Calculated properties

| Crystal | Space group | System | Functional | Calculated minimum direct energy gap [eV] |
|---|---|---|---|---|
| monoclinic K2AuCuSe2 | C2/m | +1.5% biaxial strain in (010), no Poisson relaxation | r²SCAN | 1.731 |